Calculated properties

Compound, Space group, System, Theory, Remark, Result
clean NiAl(110) slab, -, "Si atom (in H7NSi3; bonded to 3 H and N) of reacted trisilylamine (split into H7NSi3 (on Al and Ni) and 2 × H (on Ni)), adsorbed at an areal density of 1.08/nm²", PBEsol ΔSCF on r2SCAN+rVV10 geometries, "its lab check passed, but had no case like this; other products may be lower", "core-level Si 2p3/2 binding energy (from the Fermi level, calibrated to one measured line) 100.95 eV"
single interstitial Au atom in a-WN, -, "relaxation started from the biggest holes in the network, averaged over sites", DFT (r2SCAN), a learned potential made the glass, Bader charge of Au (at rest) -0.42 e; Bader volume of Au (at rest) 19.9 Å³; magnetic moment of Au (at rest) 0.0 μB; distance from Au to its nearest atom (at rest) 2.29 Å
beta-Si3N4, P63/m, "(O(i)–H(i)) defect complex, charge 0, spin 1/2, about C1 symmetry, nucleus: Si with 4 N at 1.72 to 1.74 Å, 3.04 Å from the atom with the most spin", DD-PBE0 on HSE06 geometries, this charge is never the stable one, net spin on the atom (in its Voronoi cell) 0.000 electrons
AlH(N(CH3)2) adsorbed on Al-terminated γ-TiAl(110), -, -, rev-vdW-DF2, this method missed its lab check, "formation energy (against Al(s), CH4(g), NH3(g) and H2(g)) 0.21 eV"
GaN, -, "Vac(Ga) center, spin-polarized, total moment 0 μB at charge state +1 and 1 μB at charge state 0, not the lowest-energy structure but a metastable one at charge state 0", HISS, "the spin is unsure; may be a broken-symmetry spin state; other motions may carry the capture; such barriers missed their lab check, and real ones can be far lower", Marcus capture barrier (electron capture at charge +1) 1.45 eV
the aqueous equilibrium [MoO2(C2HO4)2(H2O)2] ⇌ [MoO2(C2H2O4)(C2O4)(OH)]⁻ + H2O + H⁺, -, "ligand, in any protonation state: oxalate", r2SCAN-D4/SMD//B3LYP-D4 with no outer waters and a literature proton hydration energy, the same calculation in ωB97M-V/SMD missed its lab check; the method's mean absolute error on like measurements is 4.0 log units, pKa at 25 °C -10.2
"(Y, Nb) co-doped monoclinic ZrO2 (P21/c) with 3.12% Y and 3.12% Nb on the cation sites", -, "0 GPa, Zr30YNbO64 quasirandom supercell, single configuration", r2SCAN+rVV10, not checked against measurements, mean optical permittivity 4.92
low-cristobalite SiO2 (101) facet terminated by single silanols at 4.9/nm², -, "surface O atom (bonded to Si, and to Hf of the adsorbate; 0.3 Å below the adsorbate-free surface's top heavy atom) beside the adsorbed product of the step O-HfCl3* + H2S → O-HfCl2(SH)* + HCl (earlier: HfCl4 binds at O-H and loses Cl as HCl), adsorbed at an areal density of 0.61/nm²", r2SCAN on r2SCAN+rVV10 geometries, the product may have lower forms, "Bader charge of O (ground state) -1.43 e; Bader charge of O (with the core hole, counting its charge) -0.82 e"
fragmentation of surface-bound SiH3SiH2 into surface-bound SiH3 and SiH2 on the silicon-terminated (10-11) face of MoSi2 in its hexagonal form, -, -, optB88-vdW//rev-vdW-DF2, not checked against measurements; a bond is so stretched that an adsorbate may be little more than its pieces, reaction energy (each species adsorbed separately) -0.51 eV
amorphous phase of AlN, -, "reaction Al-N + HBr → Al-Br + H-N of one molecule with one Al-N bond, final state of the reaction at one typical site: 1.87 Å bond, attacked Al with 4 N neighbors, leaving N with 3 Al neighbors, angles to the bond 110° and 114°", r2SCAN+rVV10, a learned potential made the glass; other bonds change too; the molecule falls apart with no barrier; the attacked bond doesn't fully break, distance from the attacked Al to the leaving N 1.96 Å; distance from the attacked Al to the molecule's Br 2.61 Å; distance from the molecule's Br to the transferred H 2.46 Å; distance from the leaving N to the transferred H 1.03 Å
gas-phase dissociative electron attachment e⁻ + InMe3(py) → InMe2(py) + CH3⁻, -, py: pyridine, r2SCAN-D4//ωB97X-D3(BJ), not checked against measurements, thermochemical threshold energy at 0 K 2.63 eV
amorphous Al2O3 with 7.2 F/nm², -, "reaction Al(acac)* + F* + Hacac(g) → Al(acac)2* + HF(g) at a top Al atom (originally bonded to 2 O and 2 F), 1.11 nm² slab cell", r2SCAN+rVV10, "not checked against measurements; crowded by its periodic images; one patch of a glass that a learned potential made; the surface is metastable, as it has a lower form", reaction energy of the ligand's uptake -0.10 eV
CH3OH on Co/Si-terminated CoSi2(110), -, -, r2SCAN+rVV10//rev-vdW-DF2, the same calculation in rev-vdW-DF2 missed its lab check on binding energies, harmonic free energy of adsorption at 10 Pa (200 °C) 0.41 eV; harmonic free energy of adsorption at 10 Pa (300 °C) 0.64 eV; harmonic free energy of adsorption at 10 Pa (400 °C) 0.88 eV
"polar orthorhombic (Pca21) HfO2 with Y on 6.25% of the cation sites, Gd on 6.25% of the cation sites and compensating vacancies on 3.12% of the O sites", -, "stress-free, one quasi-random Hf28Y2Gd2O62 cell, single domain, axis 1 the long one and 3 along the polarization as counted from fluorite", DFT (r2SCAN), not checked against measurements, piezoelectric constant e33 -0.79 C/m²; piezoelectric constant e31 -0.83 C/m²; piezoelectric constant e32 -1.11 C/m²; piezoelectric constant e15 0.02 C/m²; piezoelectric constant e24 0.61 C/m²
gaseous Bi(NMe2)2, -, name: bis(dimethylamido)bismuth, PBE0-D3(BJ)//ωB97X-D3(BJ), not checked against measurements, vertical ionization energy 6.43 eV; adiabatic ionization energy 6.10 eV; vertical electron affinity 0.83 eV; adiabatic electron affinity 1.24 eV; anion vertical detachment energy 1.42 eV
polar orthorhombic (Pca21) Hf0.5Zr0.5O2 with Y on 6.25% of the cation sites and compensating vacancies on 1.56% of the O sites, -, "(001) film at +3% biaxial strain, one quasi-random Hf15Zr15Y2O63 cell", DFT (PBEsol), not checked against measurements, lattice constant a 5.411 Å; lattice constant b 5.201 Å; lattice constant c 4.998 Å
near-surface H migration away from the bulk at stepped Mo(321), -, "θ_H = 14.4 nm⁻² (8 atoms/cell), least-bound atom, IS: lowest minimum at depth 2.15–4.3 Å, FS: lowest subsurface minimum at depth ≤ 2.15 Å, rest of the adlayer still adsorbed", RPBE on rescaled rev-vdW-DF2 geometries, not checked against measurements, overall barrier (without zero-point energy) 0.27 eV
dissociation of Si(SiH3)F into Si(SiH3) and F in the gas phase, -, -, CCSD(T)//ωB97X-D3(BJ), not checked against measurements, bond dissociation energy at 0 K 5.96 eV
gas-phase dissociative electron attachment e⁻ + InH(NEt2) → In(NEt2) + H⁻, -, -, CCSD(T)//ωB97X-D3(BJ), not checked against measurements, thermochemical threshold energy at 0 K 0.27 eV
gaseous IrCl(CO), -, name: carbonylchloroiridium, PBE0-D3(BJ)//ωB97X-D3(BJ), "the singlet is spin-contaminated, so the true gap is probably about twice this", electronic energy of the singlet relative to the triplet 0.25 eV
CH2CNCH2* → CH2CN* + CH2* on Si-terminated IrSi(011) (b < a < c), -, -, harmonic transition-state theory on r2SCAN+rVV10//rev-vdW-DF2, the same calculation in rev-vdW-DF2 missed its lab check on barriers, "log10 of the forward rate constant in s⁻¹ (200 °C) 4.7; log10 of the forward rate constant in s⁻¹ (300 °C) 6.3; log10 of the forward rate constant in s⁻¹ (400 °C) 7.5; log10 of the backward rate constant in s⁻¹ (300 °C, per site at unit coverages) 0.7"
a-InGaO (In:Ga = 1:1), -, "In atom (bonded to 5 O at 2.08 to 2.19 Å), non-defective cell, melt-quench realization 1", DFT (r2SCAN), "such values missed their lab check, which had only other elements; a learned potential made the glass", quadrupole coupling C_Q of ¹¹⁵In 234 MHz; field-gradient asymmetry η 0.33
"free-standing ZrO2 slab (parent phase: polar orthorhombic Pca21, orientation: (101), cation layers: 4)", -, "c as polar axis, F⁻ bound to the positive polar surface and F on O sites of the negative one, areal density 1 per 37 Å² each", r2SCAN+rVV10, not checked against measurements, mean bond length in cation layer 1 (counted from the polarization's positive face) 2.062 Å; mean bond length in cation layer 2 (counted from the polarization's positive face) 2.153 Å; mean bond length in cation layer 3 (counted from the polarization's positive face) 2.153 Å; mean bond length in cation layer 4 (counted from the polarization's positive face) 2.058 Å
"NH2/OH/NH-terminated amorphous Si2N2O (1.7, 3.4 and 3.4 groups/nm², respectively)", -, "reaction N-H* + MoCl5 → N-MoCl4* + HCl, in-plane cell area 1.18 nm²", r2SCAN+rVV10, not checked against measurements; its edge-sharing tetrahedra may be unusually reactive; one patch of a glass that a learned potential made; the slab has a lower form, reaction energy (from the separated reactants to the separated products) -0.39 eV
"TiN (100), bare", -, "reaction Si2Cl6 → SiCl3* + SiCl3*, 10 Pa gas pressure, 1.16 nm² cell", transition-state theory on optB88-vdW//r2SCAN+rVV10, r2SCAN+rVV10 missed its lab check on sticking probabilities; with estimated vibrations, log10 of the reverse rate constant in s⁻¹ (250 °C) 6.9
gas-phase reaction Hf(CH3O)(MeCp)2(CH3) + HOSiH2OSiH2OH → Hf(OSiH2OSiH2OH)(CH3O)(MeCp)2 + CH4, -, second reactant: a molecular model of a pair of neighbouring silanols; surface modeled: silica, transition-state theory with Eckart tunneling on PBE0-D3(BJ)//ωB97X-D3(BJ), "not checked against measurements; a proton relay through the neighboring OH wasn't searched, and can be far lower", "log10 of the rate constant in cm³ molecule⁻¹ s⁻¹ (100 °C, high-pressure limit) -19.1; log10 of the rate constant in cm³ molecule⁻¹ s⁻¹ (200 °C, high-pressure limit) -19.0; log10 of the rate constant in cm³ molecule⁻¹ s⁻¹ (300 °C, high-pressure limit) -18.9; log10 of the rate constant in cm³ molecule⁻¹ s⁻¹ (400 °C, high-pressure limit) -18.7"
NbH2Cp adsorbed on Si-terminated NbSi2(10-12), -, -, r2SCAN+rVV10//rev-vdW-DF2, the same calculation in rev-vdW-DF2 missed its lab check; the surface itself rearranges, "formation energy (against Nb(s), CH4(g) and H2(g)) 3.04 eV"
gaseous Ta(OMe)2, -, name: dimethoxotantalum, ωB97M-V without VV10//ωB97X-D3(BJ), not checked against measurements; a ground state's spin is unsure, mean static electronic polarizability 14.9 Å³
borophosphosilicate glass with a 3:2:14 molar ratio of boron to phosphorus to silicon (model composition Si28B6P4O75), -, "reaction Si-O + H2O → Si-OH + H-O of one molecule with one Si-O bond, product of attack on a representative 1.64 Å Si–O bond, attacked Si initially coordinated by 4 O, leaving O by 2 Si at 128° to that bond", r2SCAN+rVV10, the glass is a bond-switching model, distance from the attacked Si to the leaving O 3.81 Å; distance from the attacked Si to the molecule's O 1.60 Å; distance from the molecule's O to the transferred H 3.33 Å; distance from the leaving O to the transferred H 0.97 Å
Si3N4 on (111) silicon, -, N atom (bonded to 3 Si at 1.62 to 1.75 Å; 5.5 Å into the amorphous Si3N4 from the interface) in a stack, PBEsol ΔSCF on HSE06 geometries, atoms' shifts narrowly missed their lab check; one small model of the interface, core-level N 1s binding-energy shift (relative to the mean line inside the amorphous Si3N4) 0.05 eV; initial-state part of the N 1s shift (relative to the mean line inside the amorphous Si3N4) -0.09 eV; final-state (screening) part of the N 1s shift (relative to the mean line inside the amorphous Si3N4) 0.14 eV
YAG (Y3Al5O12), Ia-3d, interstitial Mg, DFT (r2SCAN), -, Bader charge of the Mg atom (defect charge +2) 1.73 e
Al(dmap)(CH3)2 adsorbed on Ni(111), -, dmap: 1-dimethylamino-2-propoxide, rev-vdW-DF2, -, C-N bond length within the adsorbate 1.48 Å